In$_{3}$Ag$_{3}$Y$_{3}$Sr$_{2}$Ba [Imm2] / PET-OMAD-S (machine-learned potential) / arithmetic mean of the Voigt and Reuss shear moduli: 11.05 GPa / VRH Young's modulus: 30.55 GPa / highest Γ-point phonon frequency of the simulation cell: 141.5 cm-1 / mixing enthalpy with respect to F$\bar{4}$3m SrYAgIn and F$\bar{4}$3m BaYAgIn: 1.136 meV atom⁻¹ / Poisson's ratio from the Hill-averaged bulk and shear moduli: 0.382 / longitudinal sound velocity v$_{l}$ (polycrystalline): 3.044 km s⁻¹
NbTaLi$_{6}$O$_{8}$ [P$\bar{1}$] / MACE-MPA-0 (machine-learned potential) / arithmetic mean of the Voigt and Reuss shear moduli: 43.23 GPa / VRH Young's modulus: 112.9 GPa / highest Γ-point phonon frequency of the simulation cell: 721.8 cm-1 / Poisson's ratio from the Hill-averaged bulk and shear moduli: 0.306 / longitudinal sound velocity v$_{l}$ (polycrystalline): 5.718 km s⁻¹ / polycrystalline shear wave velocity: 3.025 km s⁻¹
NiCr$_{2}$CN [Cmc2$_{1}$] / SevenNet-0 (machine-learned potential) / arithmetic mean of the Voigt and Reuss shear moduli: 45.57 GPa / VRH Young's modulus: 128.2 GPa / highest Γ-point phonon frequency of the simulation cell: 576.7 cm-1 / Poisson's ratio from the Hill-averaged bulk and shear moduli: 0.406 / longitudinal sound velocity v$_{l}$ (polycrystalline): 6.394 km s⁻¹ / polycrystalline shear wave velocity: 2.541 km s⁻¹
CdSiSb2 [I-42d] / PBEsol / arithmetic mean of the Voigt and Reuss shear moduli: 24.27 GPa / VRH Young's modulus: 62.90 GPa / elastic constant C$_{11}$: 75.13 GPa / elastic constant C$_{12}$: 39.46 GPa / elastic constant C$_{13}$: 41.07 GPa
NaKCs$_{4}$As$_{2}$ [P$\bar{6}$m2] / PET-OMat-S (machine-learned potential) / arithmetic mean of the Voigt and Reuss shear moduli: 4.49 GPa / VRH Young's modulus: 11.65 GPa / elastic constant C$_{11}$: 18.68 GPa / elastic constant C$_{12}$: 10.76 GPa / elastic constant C$_{13}$: 7.25 GPa / elastic constant C$_{33}$: 8.60 GPa
Mg$_{4}$Ca$_{4}$Si$_{3}$Ge [I4mm] / SevenNet-0 (machine-learned potential) / arithmetic mean of the Voigt and Reuss shear moduli: 20.64 GPa / VRH Young's modulus: 54.93 GPa / highest Γ-point phonon frequency of the simulation cell: 263.1 cm-1 / mixing enthalpy with respect to P4/nmm CaMgGe and P4/nmm CaMgSi: 0.006 meV atom⁻¹ / Poisson's ratio from the Hill-averaged bulk and shear moduli: 0.331 / longitudinal sound velocity v$_{l}$ (polycrystalline): 5.778 km s⁻¹
BaOsCoO6 [P312] / MACE-MPA-0 (machine-learned potential) / arithmetic mean of the Voigt and Reuss shear moduli: 34.24 GPa / VRH Young's modulus: 90.78 GPa / elastic constant C$_{11}$: 159.9 GPa / elastic constant C$_{12}$: 76.03 GPa / elastic constant C$_{13}$: 51.58 GPa / elastic constant C$_{33}$: 119.3 GPa
Nb$_{2}$TaSi$_{5}$Ge [P1] / PET-OMAD-S (machine-learned potential) / arithmetic mean of the Voigt and Reuss shear moduli: 119.0 GPa / VRH Young's modulus: 287.9 GPa / highest Γ-point phonon frequency of the simulation cell: 383.2 cm-1 / mixing enthalpy with respect to C222 TaNb$_{2}$Ge$_{6}$ and C222 TaNb$_{2}$Si$_{6}$: 6.589 meV atom⁻¹ / Poisson's ratio from the Hill-averaged bulk and shear moduli: 0.209 / longitudinal sound velocity v$_{l}$ (polycrystalline): 6.649 km s⁻¹
Zn3TeSe2 [I212121] / Stillinger-Weber (force field) / arithmetic mean of the Voigt and Reuss shear moduli: 23.93 GPa / VRH Young's modulus: 65.68 GPa / highest Γ-point phonon frequency of the simulation cell: 289.1 cm-1 / mixing enthalpy with respect to P6422 ZnTe and P6422 ZnSe: 22.41 meV atom⁻¹ / Poisson's ratio from the Hill-averaged bulk and shear moduli: 0.372 / longitudinal sound velocity v$_{l}$ (polycrystalline): 4.550 km s⁻¹
OsRbCsO$_{4}$ [I$\bar{4}$] / r2SCAN / arithmetic mean of the Voigt and Reuss shear moduli: 2.93 GPa / VRH Young's modulus: 8.27 GPa / mixing enthalpy with respect to I$\bar{4}$2m Rb$_{2}$OsO$_{4}$ and I$\bar{4}$2m Cs$_{2}$OsO$_{4}$: 0.710 meV atom⁻¹ / Poisson's ratio from the Hill-averaged bulk and shear moduli: 0.412 / longitudinal sound velocity v$_{l}$ (polycrystalline): 2.163 km s⁻¹ / polycrystalline shear wave velocity: 0.838 km s⁻¹
Ni$_{5}$FeMnCr [Immm] / MEAM (force field) / arithmetic mean of the Voigt and Reuss shear moduli: 67.92 GPa / VRH Young's modulus: 180.9 GPa / highest Γ-point phonon frequency of the simulation cell: 300.4 cm-1 / mixing enthalpy with respect to I4/mmm CrFe$_{2}$Ni$_{5}$ and I4/mmm CrMn$_{2}$Ni$_{5}$: 20.87 meV atom⁻¹ / Poisson's ratio from the Hill-averaged bulk and shear moduli: 0.332 / longitudinal sound velocity v$_{l}$ (polycrystalline): 5.694 km s⁻¹
Mg2Cd3Se2Te3 [Imm2] / PET-MAD-S 1.6+D3(BJ) (machine-learned potential) / arithmetic mean of the Voigt and Reuss shear moduli: 13.72 GPa / VRH Young's modulus: 37.11 GPa / Poisson's ratio from the Hill-averaged bulk and shear moduli: 0.352 / longitudinal sound velocity v$_{l}$ (polycrystalline): 3.497 km s⁻¹ / polycrystalline shear wave velocity: 1.670 km s⁻¹ / θ$_{D}$ from elastic constants: 177.5 K
YSc4AlN6 [C2/m] / PET-OMat-S+D3(BJ) (machine-learned potential) / arithmetic mean of the Voigt and Reuss shear moduli: 145.8 GPa / VRH Young's modulus: 349.4 GPa / Poisson's ratio from the Hill-averaged bulk and shear moduli: 0.198 / longitudinal sound velocity v$_{l}$ (polycrystalline): 9.164 km s⁻¹ / polycrystalline shear wave velocity: 5.622 km s⁻¹ / θ$_{D}$ from elastic constants: 821.1 K
Cd2Sn2PSb3 [C2] / PBEsol / arithmetic mean of the Voigt and Reuss shear moduli: 20.35 GPa / VRH Young's modulus: 53.36 GPa / Poisson's ratio from the Hill-averaged bulk and shear moduli: 0.311 / longitudinal sound velocity v$_{l}$ (polycrystalline): 3.633 km s⁻¹ / polycrystalline shear wave velocity: 1.903 km s⁻¹ / θ$_{D}$ from elastic constants: 200.2 K
Al$_{4}$CuRh$_{5}$ [P4/mmm] / SevenNet-l3i5 (machine-learned potential) / arithmetic mean of the Voigt and Reuss shear moduli: 59.33 GPa / VRH Young's modulus: 161.9 GPa / elastic constant C$_{11}$: 249.8 GPa / elastic constant C$_{12}$: 174.9 GPa / elastic constant C$_{13}$: 177.0 GPa / elastic constant C$_{33}$: 237.4 GPa
Ru$_{8}$Ni [I4/mmm] / PET-OMat-S (machine-learned potential) / arithmetic mean of the Voigt and Reuss shear moduli: 161.1 GPa / VRH Young's modulus: 404.6 GPa / elastic constant C$_{11}$: 519.9 GPa / elastic constant C$_{12}$: 105.4 GPa / elastic constant C$_{13}$: 203.9 GPa / elastic constant C$_{33}$: 423.8 GPa
PtPd3Cu3 [R-3] / SevenNet-l3i5 (machine-learned potential) / arithmetic mean of the Voigt and Reuss shear moduli: 52.98 GPa / VRH Young's modulus: 145.1 GPa / elastic constant C$_{11}$: 275.5 GPa / elastic constant C$_{12}$: 152.2 GPa / elastic constant C$_{13}$: 126.3 GPa / elastic constant C$_{33}$: 302.5 GPa
Cu$_{5}$Ag [P4/mmm] / SevenNet-0 (machine-learned potential) / arithmetic mean of the Voigt and Reuss shear moduli: 34.38 GPa / VRH Young's modulus: 94.70 GPa / elastic constant C$_{11}$: 179.7 GPa / elastic constant C$_{12}$: 92.03 GPa / elastic constant C$_{13}$: 117.6 GPa / elastic constant C$_{33}$: 143.7 GPa
AlCd$_{2}$AgTe$_{4}$ [I$\bar{4}$2m] / PET-MAD-S 1.6+D3(BJ) (machine-learned potential) / arithmetic mean of the Voigt and Reuss shear moduli: 13.63 GPa / VRH Young's modulus: 37.07 GPa / elastic constant C$_{11}$: 54.83 GPa / elastic constant C$_{12}$: 38.98 GPa / elastic constant C$_{13}$: 38.67 GPa / elastic constant C$_{33}$: 53.39 GPa
SiSbTe₃ [R3̄] / rVV10 / arithmetic mean of the Voigt and Reuss shear moduli: 13.90 GPa / VRH Young's modulus: 35.55 GPa / elastic constant C$_{11}$: 61.20 GPa / elastic constant C$_{12}$: 20.02 GPa / elastic constant C$_{13}$: 15.85 GPa
CsYLuBr7 [Amm2] / PBEsol / arithmetic mean of the Voigt and Reuss shear moduli: 14.39 GPa / VRH Young's modulus: 37.14 GPa / highest Γ-point phonon frequency of the simulation cell: 192.6 cm-1 / mixing enthalpy with respect to Cmmm CsY$_{2}$Br$_{7}$ and Cmmm CsLu$_{2}$Br$_{7}$: 0.873 meV atom⁻¹ / Poisson's ratio from the Hill-averaged bulk and shear moduli: 0.290 / longitudinal sound velocity v$_{l}$ (polycrystalline): 3.248 km s⁻¹
ZrAuGe2 [P4/nmm] / PET-OMAD-S (machine-learned potential) / arithmetic mean of the Voigt and Reuss shear moduli: 53.80 GPa / VRH Young's modulus: 140.9 GPa / elastic constant C$_{11}$: 180.8 GPa / elastic constant C$_{12}$: 119.2 GPa / elastic constant C$_{13}$: 88.79 GPa / elastic constant C$_{33}$: 161.9 GPa
NiSrSi$_{2}$ [R$\bar{3}$m] / MACE-MPA-0 (machine-learned potential) / arithmetic mean of the Voigt and Reuss shear moduli: 52.19 GPa / VRH Young's modulus: 129.5 GPa / elastic constant C$_{11}$: 198.8 GPa / elastic constant C$_{12}$: 65.46 GPa / elastic constant C$_{13}$: 35.44 GPa / elastic constant C$_{33}$: 115.5 GPa
Cu$_{4}$BaP$_{2}$ [R$\bar{3}$m] / PET-MAD-S 1.6 (machine-learned potential) / arithmetic mean of the Voigt and Reuss shear moduli: 25.09 GPa / VRH Young's modulus: 68.61 GPa / elastic constant C$_{11}$: 157.0 GPa / elastic constant C$_{12}$: 67.42 GPa / elastic constant C$_{13}$: 43.43 GPa / elastic constant C$_{33}$: 154.1 GPa
BaHCl$_{2}$ [P2/m] / r2SCAN / arithmetic mean of the Voigt and Reuss shear moduli: 11.86 GPa / VRH Young's modulus: 31.74 GPa / Poisson's ratio from the Hill-averaged bulk and shear moduli: 0.338 / longitudinal sound velocity v$_{l}$ (polycrystalline): 3.736 km s⁻¹ / polycrystalline shear wave velocity: 1.846 km s⁻¹ / θ$_{D}$ from elastic constants: 211.1 K
Al$_{3}$B$_{2}$P$_{4}$As [Cm] / PBEsol / arithmetic mean of the Voigt and Reuss shear moduli: 64.41 GPa / VRH Young's modulus: 160.0 GPa / Poisson's ratio from the Hill-averaged bulk and shear moduli: 0.242 / calculated Vickers hardness (empirical relation): 9.725 GPa / longitudinal sound velocity v$_{l}$ (polycrystalline): 7.985 km s⁻¹
Mn$_{4}$TaHf$_{3}$ [P4/mmm] / r2SCAN (remark: doubtful) / arithmetic mean of the Voigt and Reuss shear moduli: 74.52 GPa / VRH Young's modulus: 155.1 GPa / elastic constant C$_{11}$: 184.7 GPa / elastic constant C$_{12}$: -4.60 GPa / elastic constant C$_{13}$: -4.85 GPa / elastic constant C$_{33}$: 165.9 GPa
Zn$_{3}$Cd$_{2}$S$_{2}$Te$_{3}$ [R3m] / PET-OMat-S (machine-learned potential) / arithmetic mean of the Voigt and Reuss shear moduli: 17.56 GPa / VRH Young's modulus: 46.58 GPa / elastic constant C$_{11}$: 71.68 GPa / elastic constant C$_{12}$: 31.50 GPa / elastic constant C$_{13}$: 27.74 GPa / elastic constant C$_{33}$: 86.08 GPa
Al$_{3}$In$_{3}$P$_{2}$As$_{4}$ [C222] / PET-OMAD-S (machine-learned potential) / arithmetic mean of the Voigt and Reuss shear moduli: 30.52 GPa / VRH Young's modulus: 79.04 GPa / Poisson's ratio from the Hill-averaged bulk and shear moduli: 0.295 / calculated Vickers hardness (empirical relation): 4.608 GPa
Ta$_{2}$SrBa$_{3}$O$_{9}$ [P$\bar{3}$m1] / r2SCAN / arithmetic mean of the Voigt and Reuss shear moduli: 59.41 GPa / VRH Young's modulus: 150.8 GPa / elastic constant C$_{11}$: 216.8 GPa / elastic constant C$_{12}$: 77.16 GPa / elastic constant C$_{13}$: 77.15 GPa / elastic constant C$_{33}$: 122.0 GPa
Pt$_{8}$Nb [I4/mmm] / SevenNet-l3i5 (machine-learned potential) / arithmetic mean of the Voigt and Reuss shear moduli: 53.33 GPa / VRH Young's modulus: 148.8 GPa / elastic constant C$_{11}$: 315.3 GPa / elastic constant C$_{12}$: 177.4 GPa / elastic constant C$_{13}$: 212.1 GPa / elastic constant C$_{33}$: 294.5 GPa
Cu$_{3}$CaSi$_{2}$Ge$_{2}$O$_{12}$ [C2/m] / HSE06 / arithmetic mean of the Voigt and Reuss shear moduli: 162.4 GPa / VRH Young's modulus: 402.3 GPa / largest local spin magnetic moment μ$_{spin}$: 0.757 μ_B / mixing enthalpy with respect to Im$\bar{3}$ CaCu$_{3}$Ge$_{4}$O$_{12}$ and Im$\bar{3}$ CaCu$_{3}$Si$_{4}$O$_{12}$: 8.432 meV atom⁻¹ / Poisson's ratio from the Hill-averaged bulk and shear moduli: 0.239 / longitudinal sound velocity v$_{l}$ (polycrystalline): 8.986 km s⁻¹